First-principles data

crystal, space group, system, method, substitutional energy [eV]
Zr5Ru, P4/mmm, "Ti on the Zr site (TiZr) (site 3 of 3), sublattice concentration 1/20", PET-MAD-S 1.6 (machine-learned potential), 0.2